Relaxed structures from a DFT study of these cases:
- W on Ga's site with added H near the interface of amorphous Al2O3 on amorphous InGaZnO4
- W on Ga's site near the interface of amorphous Al2O3 on amorphous InGaZnO4

They can include metastable forms and reference structures, such as a clean host or a free molecule. Learned potentials proposed many of the starting structures, and made any amorphous part.

A periodic cell (Al52Ga19HIn20O158WZn20, charge +4), relaxed in r2SCAN:
271
Lattice="11 0 0 0 11 0 0 0 25.6374" pbc="T T T"
Ga 8.342 3.792 0.128
O 7.657 9.462 0.142
O 0.31 9.913 0.235
Zn 6.918 0.165 0.285
In 2.566 4.192 0.276
Zn 3.594 0.231 0.516
O 5.772 7.365 0.78
O 5.78 2.958 1.124
O 9.057 5.17 1.135
Ga 5.762 5.531 1.068
In 10.957 6.127 1.115
In 3.598 7.564 1.126
O 1.401 7.676 1.114
In 9.439 9.068 1.068
O 3.919 5.41 1.233
H 8.899 1.688 1.408
O 9.082 2.624 1.58
O 0.399 0.956 1.729
Zn 0.128 2.863 1.663
O 3.351 9.723 1.727
Zn 1.451 9.571 1.835
O 3.546 1.747 1.94
O 5.716 0.13 1.99
O 1.104 4.443 2.026
W 5.485 1.83 2.457
O 9.663 7.454 2.503
O 8.844 10.572 2.52
O 6.429 5.454 2.837
Zn 8.467 5.756 2.963
Ga 10.457 0.244 3.149
O 4.35 7.564 3.177
O 7.059 1.877 3.399
O 0.409 9.628 3.486
Ga 2.75 1.773 3.638
Zn 8.767 2.78 3.625
O 1.132 6.58 3.643
In 4.171 9.678 3.703
Ga 1.374 4.728 3.904
Ga 10.784 7.81 3.933
O 4.606 2.435 4.041
O 1.376 2.809 4.117
Zn 5.103 4.67 4.111
O 9.317 4.456 4.22
In 6.149 7.344 4.327
O 6.145 9.438 4.292
O 2.833 0.162 4.416
Zn 2.953 6.89 4.362
In 7.71 10.813 4.398
O 9.894 1.386 4.454
O 3.236 4.924 4.536
O 8.019 6.861 5.006
O 2.974 8.617 5.213
Zn 1.464 9.823 5.161
O 6.345 3.992 5.429
Zn 0.036 2.756 5.658
O 10.785 8.028 5.716
Ga 5.654 2.332 5.773
O 0.837 4.781 5.796
O 6.673 0.857 5.926
O 8.952 10.071 5.861
In 8.333 4.94 5.991
O 5.086 6.675 6.07
In 2.714 4.013 6.482
O 4.024 2.254 6.605
Zn 0.373 6.429 6.722
In 8.812 8.16 6.758
O 0.967 10.604 6.839
In 3.982 8.166 7.029
Zn 2.723 0.77 7.082
O 1.42 2.442 7.131
O 9.665 2.517 7.09
In 9.949 0.378 7.172
O 4.224 10.281 7.331
O 9.499 6.18 7.368
Zn 5.673 5.413 7.514
O 1.843 7.507 7.632
In 6.407 10.747 7.735
O 7.418 4.46 7.801
O 6.998 8.684 7.765
O 4.013 4.461 8.001
Ga 0.92 9.107 7.971
O 8.338 0.341 8.506
O 6.009 1.872 8.526
O 10.171 8.858 8.486
In 8.018 2.564 8.577
Ga 4.326 2.665 8.595
In 0.227 3.031 8.815
O 3.288 1.09 9.071
Zn 8.565 5.522 9.06
O 4.235 8.242 9.113
O 10.868 0.954 9.255
Ga 3.89 10.139 9.275
O 5.94 6.064 9.363
O 1.985 9.663 9.401
O 9.448 3.824 9.648
Zn 2.285 7.486 9.636
In 6.352 8.127 9.718
O 5.694 10.387 9.837
Zn 1.584 0.471 10.004
O 1.675 3.898 9.985
Ga 10.001 7.94 10.149
O 8.335 7.085 10.219
O 4.511 3.368 10.393
O 0.486 6.92 10.396
In 9.307 0.217 10.508
Zn 5.992 1.302 10.539
Ga 4.733 5.237 10.463
O 7.88 1.783 10.658
O 3.214 6.333 10.828
Ga 2.835 3.001 11.202
O 9.748 9.371 11.317
O 2.069 1.397 11.573
In 1.196 5.338 11.65
In 9.121 3.054 11.756
O 3.435 9.349 11.78
Zn 7.516 6.399 12.028
Ga 4.247 7.493 12.005
O 5.942 8.445 11.978
O 5.43 5.907 12.101
O 5.167 1.218 12.248
O 10.968 3.668 12.299
O 10.056 1.032 12.38
Zn 5.012 10.318 12.422
O 8.113 4.679 12.474
O 2.801 4.181 12.576
Ga 0.839 1.275 12.91
Ga 9.812 8.973 13.15
Ga 2.281 9.124 13.249
O 8.322 7.804 13.273
O 0.541 8.292 13.402
Zn 4.319 4.853 13.485
O 3.222 7.382 13.496
Ga 5.96 2.025 13.659
O 7.834 2.214 13.723
O 0.549 5.637 13.662
Ga 6.708 8.474 13.825
O 1.486 10.774 13.766
O 5.873 3.819 14.017
Al 0.021 4.02 14.112
Al 7.708 4.123 14.1
O 6.265 10.232 14.062
O 0.688 2.355 14.357
O 9.52 10.036 14.618
Al 0.627 7.026 14.661
In 9.307 1.14 14.834
O 9.38 3.848 14.883
O 3.099 9.304 15.046
O 7.425 5.644 15.065
O 5.701 7.664 15.235
O 5.321 1.487 15.349
O 4.102 5.74 15.324
Al 3.617 7.572 15.309
Al 1.899 10.508 15.499
O 10.2 7.315 15.639
O 3.032 3.418 15.735
O 1.961 6.823 15.75
Al 6.176 10.976 15.669
Al 5.789 5.779 15.851
O 0.658 4.274 15.998
Al 2.439 5.08 16.041
Al 8.636 6.559 16.036
Al 1.365 2.53 16.056
Al 9.825 9.054 16.146
O 7.809 0.377 16.235
O 2.217 1.015 16.26
Al 4.582 2.819 16.343
O 8.149 8.31 16.331
O 0.504 9.724 16.314
O 10.478 1.912 16.553
Al 9.757 3.62 16.695
O 5.704 4.171 16.765
O 5.526 9.812 16.803
Al 6.493 8.277 16.942
O 8.906 5.218 17.209
O 8.029 2.89 17.271
O 3.941 7.731 17.272
O 6.61 6.454 17.396
Al 7.229 4.415 17.627
Al 7.867 1.226 17.78
O 2.505 5.24 17.816
Al 4.189 9.367 17.847
O 2.755 10.25 17.765
O 4.272 2 17.867
O 1.526 2.612 18.024
Al 1.023 9.65 18.014
Al 2.638 1.107 18.09
Al 2.705 6.918 18.281
O 10.143 9.145 18.404
O 10.319 3.578 18.493
O 1.362 8.017 18.535
Al 10.853 1.827 18.596
Al 1.149 4.34 18.617
O 6.449 0.61 18.658
O 6.713 8.57 18.729
O 0.812 0.228 18.82
O 9.274 0.877 18.776
O 0.132 5.804 18.886
Al 9.453 5.124 19.172
Al 7.203 6.864 19.152
Al 10.695 7.503 19.218
O 7.432 4.845 19.34
O 8.945 6.914 19.311
Al 5.079 1.611 19.414
Al 9.483 10.328 19.582
O 4.561 9.432 19.659
Al 6.378 10.068 19.771
O 3.353 0.981 19.863
O 3.459 6.802 19.899
O 1.901 4.266 20.307
O 0.427 1.939 20.426
O 5.926 2.939 20.376
O 5.976 6.514 20.417
O 8.003 10.162 20.465
Al 0.927 0.225 20.688
Al 4.826 7.852 20.733
Al 6.148 4.742 20.764
O 2.061 9.8 20.843
O 5.622 0.474 20.925
O 9.741 4.77 20.903
Al 3.707 10.553 20.877
Al 2.935 5.536 21.005
O 0.097 7.547 20.96
O 10.42 10.361 21.051
Al 1.29 3.032 21.419
O 6.14 8.917 21.567
Al 6.589 1.843 21.662
O 4.371 4.683 21.657
Al 0.027 5.842 21.739
Al 1.664 8.187 21.732
O 3.594 8.187 22.03
O 1.788 6.293 22.113
Al 7.657 9.623 22.088
O 8.253 2.372 22.17
O 7.169 4.86 22.324
Al 8.886 4.217 22.351
O 0.967 0.471 22.536
O 2.678 2.476 22.469
O 0.394 3.963 22.58
O 3.836 10.934 22.685
Al 4.116 3.407 22.84
Al 10.621 10.204 22.83
O 5.617 2.465 23.047
O 9.08 9.053 22.974
O 7.164 0.136 23.078
O 9.798 5.958 23.062
Al 2.457 0.869 23.261
O 0.782 8.845 23.268
Al 5.393 10.784 23.499
Al 8.532 1.469 23.689
Al 6.575 5.749 23.728
Al 4.143 7.924 23.652
O 5.033 6.46 23.835
Al 9.293 7.456 23.755
O 9.961 0.499 24.178
O 9.287 3.593 24.154
O 7.606 7.118 24.231
O 5.378 9.155 24.228
Al 0.062 3.93 24.258
O 4.045 3.439 24.651
O 2.863 8.13 24.818
Al 5.68 2.58 24.877
O 2.164 0.581 24.952
O 5.186 0.764 25.033
Al 1.056 8.387 24.99
O 7.501 1.968 25.121
O 0.949 5.214 25.081
Al 6.575 8.233 25.148
O 6.657 4.615 25.204
O 10.268 7.661 25.239
O 0.571 2.603 25.337
Al 0.434 0.74 25.444

A periodic cell (Al52Ga19HIn20O158WZn20, charge +4), relaxed in r2SCAN:
271
Lattice="11 0 0 0 11 0 0 0 25.6374" pbc="T T T"
O 0.281 10.11 0.142
Ga 8.496 3.736 0.185
O 7.789 9.788 0.231
In 2.711 4.288 0.321
Zn 3.598 0.207 0.579
Zn 8.13 0.682 0.877
O 5.859 7.637 0.904
O 5.528 2.94 1.123
Ga 5.822 5.814 1.136
O 1.368 7.823 1.101
In 9.517 9.037 1.081
O 3.978 5.627 1.199
In 0.084 6.101 1.197
In 3.597 7.746 1.16
H 6.316 3.474 1.283
O 9.262 5.034 1.277
O 9.206 2.323 1.398
Zn 0.16 2.594 1.449
Zn 1.39 9.838 1.79
O 3.303 9.788 1.851
O 3.526 1.691 2.014
O 1.276 4.126 1.951
O 0.772 0.899 2.357
O 9.596 7.433 2.489
O 8.846 10.617 2.577
W 5.356 1.732 2.698
O 5.619 10.972 2.835
O 6.468 5.458 2.875
O 7.094 2.142 2.963
Zn 8.534 5.674 3.049
O 4.377 7.596 3.192
Ga 10.426 0.142 3.438
Ga 2.252 1.435 3.408
Zn 8.913 2.702 3.377
O 1.061 6.411 3.367
O 0.342 9.498 3.459
Ga 1.496 4.604 3.789
Ga 10.779 7.683 3.874
In 4.147 9.643 3.886
O 4.742 2.457 4.172
O 9.405 4.303 4.247
Zn 5.205 4.534 4.163
Zn 2.936 6.818 4.233
In 7.527 10.546 4.333
O 1.583 2.817 4.353
O 3.328 4.925 4.409
In 6.133 7.178 4.428
O 2.734 0.109 4.568
O 9.918 1.399 4.632
O 6.036 9.202 4.761
O 8.071 6.725 5.021
O 2.878 8.457 5.218
Zn 1.329 9.58 5.213
O 6.432 3.935 5.52
Zn 10.998 2.985 5.63
O 10.861 7.945 5.647
O 0.944 4.883 5.714
O 8.994 9.973 5.693
O 6.716 0.79 5.773
In 8.434 4.791 6.046
Ga 5.785 2.317 6.121
O 5.051 6.587 6.145
In 2.744 3.911 6.323
O 3.983 2.186 6.55
In 8.868 8.096 6.721
Zn 2.697 0.716 6.763
Zn 0.469 6.424 6.776
O 0.878 10.602 6.785
In 9.887 0.539 6.857
O 9.577 2.714 7.025
In 3.935 8.096 7.035
O 1.357 2.471 7.108
O 4.215 10.237 7.216
O 9.594 6.134 7.375
Zn 5.671 5.356 7.555
In 6.454 10.671 7.598
O 1.821 7.581 7.695
O 7.092 8.654 7.792
O 3.975 4.404 7.927
O 7.443 4.524 7.88
Ga 0.877 9.197 8.023
O 6.031 2.004 8.08
O 8.376 0.395 8.321
Ga 4.277 2.638 8.534
O 10.147 8.809 8.482
In 8.02 2.596 8.569
In 0.259 3.052 8.794
O 3.31 1.084 9.035
Zn 8.652 5.515 9.068
O 4.252 8.313 9.12
Ga 3.9 10.21 9.141
O 10.882 0.979 9.154
O 5.874 6.075 9.379
O 1.99 9.71 9.409
O 9.489 3.796 9.681
Zn 2.281 7.554 9.683
In 6.35 8.111 9.704
O 5.717 10.506 9.685
Zn 1.588 0.545 9.941
O 1.714 3.858 10.015
Ga 9.996 7.89 10.129
O 8.329 7.041 10.233
In 9.33 0.183 10.32
O 4.573 3.312 10.349
O 0.49 6.898 10.422
Ga 4.723 5.21 10.484
Zn 5.994 1.212 10.621
O 7.829 1.747 10.563
O 3.213 6.332 10.823
Ga 2.898 2.95 11.199
O 9.71 9.361 11.237
O 2.105 1.361 11.575
In 1.21 5.279 11.633
In 9.123 2.984 11.729
O 3.396 9.335 11.814
O 5.906 8.479 11.948
Zn 7.524 6.351 12.016
Ga 4.231 7.495 11.999
O 5.437 5.905 12.115
O 10.059 1.002 12.19
O 5.124 1.209 12.299
O 10.99 3.582 12.317
O 8.144 4.635 12.467
Zn 4.901 10.319 12.524
O 2.851 4.151 12.558
Ga 0.795 1.272 12.843
Ga 9.776 8.984 13.053
O 8.296 7.806 13.234
Ga 2.224 9.107 13.244
O 0.494 8.275 13.371
Zn 4.337 4.854 13.492
O 3.204 7.356 13.492
O 0.516 5.593 13.627
Ga 5.979 2.005 13.681
O 7.856 2.179 13.695
O 1.429 10.767 13.749
Ga 6.681 8.469 13.789
O 5.889 3.801 14.026
Al 10.984 3.981 14.111
Al 7.714 4.11 14.095
O 6.232 10.223 14.082
O 0.524 2.24 14.383
O 9.486 10.063 14.513
Al 0.596 6.991 14.609
In 9.346 1.171 14.858
O 9.353 3.821 14.913
O 3.032 9.284 15.044
O 7.422 5.637 15.058
O 5.694 7.654 15.227
O 4.092 5.724 15.329
Al 3.581 7.553 15.297
O 5.341 1.485 15.373
Al 1.839 10.502 15.485
O 10.166 7.3 15.579
O 3.008 3.395 15.718
O 1.923 6.793 15.711
Al 6.191 10.971 15.692
Al 5.785 5.774 15.848
O 0.643 4.247 15.959
Al 2.417 5.062 16.024
Al 8.617 6.55 16.046
Al 9.78 9.05 15.984
Al 1.322 2.512 16.065
O 7.841 0.37 16.237
O 2.174 1.003 16.254
Al 4.571 2.822 16.337
O 8.144 8.321 16.31
O 0.413 9.745 16.309
O 10.466 1.921 16.626
Al 9.737 3.627 16.732
O 5.695 4.172 16.779
O 5.508 9.803 16.805
Al 6.486 8.275 16.932
O 8.908 5.225 17.23
O 8.025 2.899 17.294
O 3.912 7.717 17.252
O 6.626 6.451 17.391
Al 7.218 4.421 17.656
O 2.702 10.231 17.738
Al 7.885 1.229 17.785
O 4.245 1.99 17.847
O 2.471 5.24 17.797
Al 4.144 9.359 17.822
O 1.516 2.616 18.04
Al 0.954 9.642 18.008
Al 2.613 1.092 18.083
Al 2.683 6.913 18.278
O 10.321 3.59 18.537
O 1.349 8.016 18.527
O 10.166 9.155 18.532
O 6.45 0.619 18.621
Al 10.849 1.836 18.609
Al 1.153 4.345 18.651
O 6.734 8.569 18.712
O 0.817 0.24 18.826
O 9.276 0.899 18.816
O 0.135 5.802 18.97
Al 9.447 5.121 19.238
Al 7.203 6.867 19.165
Al 10.692 7.515 19.267
Al 5.065 1.619 19.382
O 7.434 4.839 19.375
O 8.942 6.907 19.355
O 4.533 9.42 19.623
Al 9.475 10.354 19.628
Al 6.374 10.057 19.736
O 3.328 0.975 19.847
O 3.434 6.809 19.895
O 1.949 4.267 20.306
O 5.874 2.949 20.396
O 5.946 6.504 20.394
O 0.475 1.923 20.51
O 7.986 10.203 20.487
Al 0.973 0.229 20.664
Al 4.8 7.847 20.714
O 5.577 0.466 20.841
Al 6.126 4.76 20.823
Al 3.796 10.59 20.886
O 9.721 4.755 20.971
Al 2.935 5.559 21.03
O 0.112 7.581 20.997
O 2.105 9.881 20.986
O 10.46 10.425 21.07
Al 1.34 3.067 21.439
O 6.12 8.894 21.479
Al 6.517 1.812 21.655
O 4.363 4.706 21.692
Al 0.022 5.856 21.783
Al 1.686 8.187 21.789
O 1.79 6.311 22.134
O 3.618 8.141 22.066
Al 7.575 9.613 22.08
O 8.153 2.42 22.174
O 2.716 2.425 22.436
Al 8.81 4.261 22.409
O 7.114 4.931 22.436
O 0.504 4.04 22.599
O 3.941 10.907 22.709
Al 10.506 10.114 22.793
O 0.914 0.453 22.883
Al 4.121 3.412 22.852
O 9.012 9.013 22.921
O 7.079 0.155 23.019
O 5.554 2.376 23.071
O 9.778 6.01 23.075
Al 2.581 0.839 23.263
O 0.734 8.83 23.276
Al 8.356 1.423 23.63
Al 4.208 7.926 23.696
Al 5.41 10.819 23.697
Al 9.282 7.477 23.8
Al 6.605 5.815 23.91
O 9.752 0.426 24.015
O 5.017 6.429 23.97
O 9.307 3.703 24.139
O 5.472 9.148 24.225
Al 0.088 3.93 24.254
O 7.614 7.241 24.385
O 4.059 3.462 24.642
Al 0.463 0.703 24.735
O 2.895 8.256 24.82
Al 5.6 2.44 24.919
O 2.28 0.642 24.958
Al 1.068 8.465 25.005
O 7.454 2.064 25.093
O 0.99 5.16 25.145
O 5.149 0.736 25.186
O 0.455 2.445 25.162
O 10.301 7.698 25.25
Al 6.709 8.505 25.298
O 6.791 4.773 25.451

A periodic cell (Al52Ga19HIn20O158WZn20, charge +4), relaxed in r2SCAN:
271
Lattice="11 0 0 0 11 0 0 0 25.6374" pbc="T T T"
Ga 8.44 3.701 0.172
O 0.332 10.03 0.159
O 7.724 9.692 0.252
In 2.671 3.859 0.512
Zn 3.706 0.152 0.587
O 5.795 7.43 0.843
Zn 8.068 0.628 0.863
Ga 5.912 5.59 1.026
In 9.496 9.005 1.049
O 5.82 2.888 1.093
In 3.579 7.532 1.121
O 1.376 7.704 1.125
O 9.174 5.077 1.233
In 0.073 6.023 1.216
O 4.035 5.301 1.337
O 9.049 2.354 1.476
Zn 10.984 2.626 1.494
O 3.293 9.63 1.719
Zn 1.395 9.726 1.804
O 3.406 2.1 1.879
O 1.059 4.152 2.11
O 0.756 0.962 2.318
O 5.234 0.17 2.363
W 5.394 1.925 2.522
O 9.543 7.484 2.522
O 8.915 10.6 2.495
O 6.417 5.395 2.871
Zn 8.543 5.708 3.033
O 4.255 7.381 3.196
Ga 2.254 1.59 3.288
O 7.093 1.701 3.259
Zn 4.431 4.996 3.271
Ga 10.448 0.178 3.374
Zn 8.822 2.694 3.443
O 0.889 6.471 3.502
O 0.385 9.543 3.518
In 4.199 9.631 3.657
O 4.774 2.856 3.969
Ga 1.146 4.64 3.959
Ga 10.653 7.799 3.959
O 9.462 4.32 4.183
O 6.156 9.229 4.227
O 2.879 0.197 4.287
Zn 2.655 6.977 4.297
In 7.585 10.716 4.328
O 1.564 2.82 4.433
H 6.582 4.098 4.44
In 6.138 7.149 4.389
O 3.018 5.066 4.506
O 9.867 1.354 4.631
O 8.064 6.681 5.022
Zn 1.548 9.929 5.104
O 2.956 8.627 5.177
O 6.759 3.784 5.342
Ga 5.634 2.318 5.664
Zn 0.052 2.748 5.711
O 10.745 7.954 5.739
O 8.91 9.999 5.738
O 6.548 0.773 5.824
O 0.748 4.795 5.879
In 8.635 4.793 6.081
O 5.097 6.662 6.145
In 2.713 3.929 6.32
O 4.053 2.228 6.535
In 8.791 8.114 6.748
Zn 0.4 6.439 6.825
O 0.903 10.635 6.763
In 9.868 0.452 6.959
In 3.944 8.148 7.011
Zn 2.705 0.797 7.061
O 9.605 2.679 7.064
O 1.429 2.444 7.199
O 4.175 10.271 7.296
O 9.528 6.169 7.472
Zn 5.669 5.432 7.556
O 1.833 7.57 7.637
In 6.369 10.75 7.695
O 7.389 4.467 7.774
O 7.004 8.696 7.763
O 3.995 4.434 7.885
Ga 0.878 9.169 7.937
O 8.333 0.388 8.365
O 5.989 1.867 8.497
Ga 4.316 2.689 8.544
O 10.144 8.857 8.462
In 7.983 2.581 8.582
In 0.207 3.079 8.819
O 3.295 1.109 9.043
Zn 8.479 5.512 9.097
O 4.216 8.253 9.103
O 10.849 0.988 9.164
Ga 3.864 10.15 9.24
O 5.939 6.064 9.399
O 1.955 9.71 9.37
Zn 2.272 7.525 9.644
O 9.412 3.825 9.67
In 6.333 8.143 9.712
O 5.678 10.388 9.796
Zn 1.56 0.539 9.941
O 1.664 3.91 10.004
Ga 9.991 7.913 10.101
O 8.311 7.092 10.229
In 9.328 0.198 10.393
O 4.503 3.386 10.356
O 0.484 6.916 10.384
Zn 5.974 1.286 10.508
Ga 4.728 5.243 10.497
O 7.874 1.73 10.618
O 3.21 6.347 10.827
Ga 2.843 2.999 11.189
O 9.739 9.364 11.247
O 2.085 1.388 11.55
In 1.189 5.325 11.638
In 9.114 3.003 11.748
O 3.42 9.348 11.778
Zn 7.527 6.383 12.031
Ga 4.238 7.5 12.007
O 5.924 8.461 11.973
O 5.429 5.912 12.128
O 5.174 1.218 12.233
O 10.082 1.006 12.269
O 10.967 3.634 12.301
Zn 4.996 10.322 12.421
O 8.124 4.657 12.464
O 2.812 4.172 12.572
Ga 0.833 1.261 12.87
Ga 9.807 8.981 13.065
O 8.319 7.814 13.244
Ga 2.272 9.127 13.245
O 0.532 8.291 13.373
Zn 4.328 4.835 13.493
O 3.214 7.38 13.497
Ga 5.986 2.004 13.645
O 0.53 5.618 13.639
O 7.862 2.197 13.692
Ga 6.705 8.478 13.808
O 1.484 10.774 13.765
O 5.888 3.799 14.021
Al 0.007 3.998 14.102
Al 7.719 4.114 14.095
O 6.264 10.233 14.066
O 0.603 2.288 14.364
O 9.52 10.063 14.521
Al 0.629 7.013 14.621
In 9.355 1.173 14.832
O 9.377 3.82 14.898
O 7.442 5.639 15.056
O 3.075 9.289 15.054
O 5.717 7.658 15.233
O 5.356 1.485 15.346
O 4.114 5.731 15.326
Al 3.61 7.559 15.305
Al 1.884 10.5 15.506
O 10.194 7.31 15.583
O 3.037 3.405 15.72
O 1.952 6.802 15.725
Al 6.21 10.975 15.677
Al 5.807 5.777 15.848
O 0.663 4.255 15.97
Al 2.44 5.067 16.032
Al 8.643 6.553 16.043
Al 9.809 9.057 15.995
Al 1.356 2.519 16.055
O 7.861 0.374 16.223
O 2.21 1.011 16.253
Al 4.604 2.822 16.323
O 8.168 8.324 16.31
O 0.449 9.74 16.313
O 10.498 1.915 16.599
Al 9.776 3.626 16.717
O 5.727 4.171 16.77
O 5.537 9.807 16.802
Al 6.513 8.277 16.934
O 8.941 5.222 17.216
O 8.06 2.893 17.282
O 3.946 7.715 17.26
O 6.658 6.45 17.387
Al 7.256 4.416 17.64
O 2.732 10.231 17.729
Al 7.919 1.223 17.775
O 4.286 1.985 17.836
O 2.504 5.233 17.805
Al 4.176 9.359 17.823
O 1.546 2.609 18.041
Al 0.986 9.634 18.011
Al 2.652 1.096 18.076
Al 2.717 6.906 18.284
O 10.35 3.578 18.53
O 1.385 8.011 18.534
O 10.199 9.146 18.533
O 6.488 0.608 18.617
Al 10.883 1.829 18.604
Al 1.182 4.336 18.656
O 6.758 8.562 18.714
O 0.845 0.231 18.827
O 9.31 0.889 18.809
O 0.163 5.794 18.957
Al 9.479 5.108 19.237
Al 7.236 6.858 19.16
Al 10.725 7.503 19.267
Al 5.105 1.611 19.372
O 7.476 4.833 19.358
O 8.974 6.898 19.36
O 4.566 9.415 19.627
Al 9.515 10.348 19.631
Al 6.408 10.056 19.733
O 3.369 0.969 19.837
O 3.465 6.792 19.899
O 1.968 4.253 20.318
O 5.925 2.941 20.364
O 5.976 6.489 20.384
O 0.521 1.91 20.523
O 8.024 10.17 20.48
Al 1.009 0.217 20.66
Al 4.832 7.834 20.71
O 5.62 0.463 20.843
Al 6.167 4.74 20.797
Al 3.825 10.586 20.884
O 9.781 4.724 20.964
Al 2.974 5.535 21.033
O 0.151 7.563 20.995
O 2.135 9.869 20.981
O 10.495 10.423 21.083
Al 1.38 3.05 21.463
O 6.146 8.871 21.496
Al 6.551 1.827 21.645
O 4.399 4.676 21.69
Al 0.06 5.836 21.782
Al 1.721 8.165 21.785
O 1.823 6.284 22.137
O 3.638 8.124 22.057
Al 7.622 9.568 22.068
O 8.214 2.363 22.172
Al 8.883 4.214 22.412
O 7.187 4.899 22.369
O 2.757 2.423 22.476
O 0.525 3.998 22.632
O 3.972 10.888 22.7
Al 10.561 10.081 22.803
O 0.969 0.423 22.928
Al 4.157 3.424 22.909
O 9.061 8.974 22.909
O 7.118 0.079 23.024
O 5.621 2.418 23.058
O 9.816 5.986 23.066
Al 2.635 0.831 23.298
O 0.778 8.793 23.284
Al 8.403 1.325 23.604
Al 4.205 7.847 23.681
Al 5.444 10.747 23.679
Al 6.642 5.785 23.811
Al 9.299 7.442 23.793
O 5.043 6.36 23.906
O 9.803 0.353 24.042
O 9.354 3.693 24.167
Al 0.135 3.873 24.297
O 7.619 7.208 24.349
O 5.426 9.085 24.258
O 4.111 3.407 24.704
Al 0.52 0.639 24.782
O 2.881 8.068 24.813
Al 5.694 2.422 24.907
O 2.341 0.625 25.002
O 7.531 1.97 25.044
Al 1.078 8.371 25.009
O 5.185 0.719 25.118
O 0.468 2.382 25.245
O 10.316 7.644 25.25
O 6.815 4.692 25.286
O 1.096 5.001 25.254
Al 6.666 8.403 25.303
